First-principles data

| Formula | System | Functional | Remark | Result |
|---|---|---|---|---|
| the gas-phase abstraction CuCl + CH3 → Cu + CH3Cl | - | CCSD(T)//ωB97X-D3(BJ) | the same calculation in ωB97M-V missed its lab check on activation energies; a large T1 diagnostic; its basis overbinds saddles with such heavy atoms, so the barrier is probably too low | Δ‡H at 298 K (doublet PES, referenced to separated reactants) 56.7 kJ mol⁻¹ |
| bare W(110) slab | reaction [C5H4N]* + Hf(OtBu)4 → OtBu* + [C5H4N]Hf(OtBu)3* (Hf(OtBu)4 = tetrakis(tert-butoxo)hafnium) at a full inhibitor layer of pyridine (bound by pyridine → C5H4N* + ½ H2; 4.7 per nm²), lateral cell area: 1.48 nm² | rev-vdW-DF2//r2SCAN+rVV10 | not checked against measurements; from a constrained structure, not a true saddle | saddle-point energy relative to the isolated reactants 7.60 eV; activation energy from the adsorbed state 8.38 eV |